| Crystal | System | Functional | Remark | E$_{B}$(Mo 3d5/2) (E$_{F}$ = 0, calibrated to one experimental line) [eV] | Mo 3d5/2 relative binding energy (substrate line set to zero) [eV] |
|---|---|---|---|---|---|
| O(2×1)/Mo(110) with threefold-hollow adsorption at θ_O = 0.5 | surface Mo atom (bonded to O and 10 Mo, and to O of the adsorbate; 1.2 Å below the adsorbate-free surface's top heavy atom; one of 2 alike) beside reacted Si(OEt)4 (split into C6H15O3Si (on Mo and O) and C2H5O (on Mo)), surface concentration Γ = 0.89 nm⁻² | PBEsol ΔSCF on r2SCAN+rVV10 geometries | its lab check passed, but had no case like this; other products may be lower | 228.13 | 0.23 |